Calculated properties

| Formula | Space group | Case | Method | Frequency below which heat is carried in 100 nm grains (50%) [cm-1] | Frequency below which heat is carried in 100 nm grains (90%) [cm-1] |
|---|---|---|---|---|---|
| PtGaTaO6 | P42nm, no. 102 | T/K = 300 | r2SCAN | 94 | 232 |
| Al2TeS2 | I41md, no. 109 | T/K = 300 | r2SCAN+rVV10 | 64 | 205 |
| Ba2CoSi2O7 | P-421m | at 300 K | r2SCAN+U | 50 | 218 |
| rhabdophane-type SmPO4 | P6422, no. 181 | T/K = 600 | r2SCAN | 60 | 470 |
| Gd2WO6 | P2/c, no. 13 | T/K = 600 | r2SCAN | 58 | 244 |
| MgGaRhO4 | P4122 | at 300 K | r2SCAN | 95 | 182 |
| CoVO4 | C2/m, no. 12 | T/K = 300 | r2SCAN+U | 146 | 355 |
| La2FeGaO6 | P21/c | at 300 K | r2SCAN+U | 68 | 311 |
| Na6MnO4 | P63mc, no. 186 | T/K = 300 | r2SCAN+U | 55 | 211 |
| SiPN3 | Cc, no. 9 | T/K = 600 | r2SCAN | 171 | 373 |
| La3Si2O8Cl | C2/c | at 600 K | r2SCAN | 77 | 550 |
| calcite LuBO3 | - | T/K = 300 | r2SCAN | 80 | 185 |